Calculated properties

Compound & Symmetry & Method & Result \\
\hline
tetragonal CmVO$_4$ & I4$_1$/amd & r2SCAN meta-GGA & calculated minimum direct band gap 2.69 eV \\
trigonal BaZrTeO$_6$ & P$\bar{3}$1c & HSE06 hybrid DFT & calculated minimum direct band gap 4.62 eV; calculated E$_g$^SOC 4.61 eV; calculated lowest direct energy gap with spin–orbit effects 4.61 eV \\